DFT results

compound & space group & system & functional & remark & result & expt. \\
\hline
Gd$_3$AlO(100) & Pm$\bar{3}$m & - & r2SCAN & on the Gd2O side of (100), next to Gd & barrier to splitting adsorbed H2 in r2SCAN 0.26 eV; energy of H2's fragments side by side in r2SCAN -1.13 eV; transition-state energy for splitting H2 in r2SCAN 0.00 eV & - \\
HfO$_2$ & Pbcn & - & r2SCAN & - & density 9.51 g/cm³; energy above competing phases 27 meV/atom; cohesive energy 7.79 eV/atom & HfO2 (phase not stated): density 10.2 g/cm³, cohesive energy 7.98 eV per atom (atomization enthalpy at 298 K, from measured heats, thermochemical cycle) \\
ordered ZnSe$_{0.75}$S$_{0.25}$ & R3m & - & a fit to the RPA's screening (on r2SCAN's bands) & - & inverse range of the screening 1.23 Å⁻¹ & - \\
Zr$_8$O$_2$N$_3$ & R$\bar{3}$m & - & r2SCAN & - & net magnetic moment 0.0 μB per atom & - \\
CaCd$_3$O$_4$ & Cmmm & - & HSE06 & - & theoretical band gap 1.6 eV & - \\
ThNb$_2$O$_7$ & C2/m & neutral vacancy on the O sublattice, O-rich regime & r2SCAN & - & formation energy 3.9 eV & - \\
CsDyHgTe3 & Cmcm & - & r2SCAN+rVV10 & - & formation energy -1.2 eV per atom & - \\
VMn$_3$P$_4$ & Pm & - & r2SCAN & - & bulk modulus 48 GPa & - \\
YNiGe$_2$(010) & Cmcm & slab: large & RPBE & - & adsorption energy of H by RPBE -0.07 eV & - \\
TiSiO$_3$ & C2/m & - & r2SCAN+U+rVV10 & - & formation energy -2.9 eV per atom & - \\
KMgAs & P4/nmm & - & derived from HSE06, and from the study of doping limits (r2SCAN+rVV10, against HSE06's band edges) & - & span between the two doping limits 3.00 eV & - \\
Cs$_3$Au$_2$Br$_{11}$ & P2$_1$/c & - & r2SCAN+rVV10 & - & density 5.01 g/cm³; energy above competing phases -7 meV/atom; cohesive energy 2.59 eV/atom & - \\